DFT results

## monoclinic CuNbO3 [C2/m], (100)-oriented surface, 7.6 Å slab
HSE results
ionisation energy: 6.54 eV